| Formula | Space group | Theory | Remark | Volume [Å3/atom] |
|---|---|---|---|---|
| Zr₄Pd₃PtSnGeSi₂ | Cm, No. 8 | PET-MAD-S 1.6 (machine-learned potential) | - | 19.6 |
| At₂Br₅Cl | Cm, No. 8 | HSE06+D3(BJ) | doubtful: it relaxed to a cell whose proportions differ from the given one's by over 8% | 34.3 |
| InGaSe₂ | P4/mmm, No. 123 | optB88-vdW | - | 23.8 |
| SrLaBiZrO₆ | R3, No. 146 | SevenNet-l3i5 (machine-learned potential) | - | 16.4 |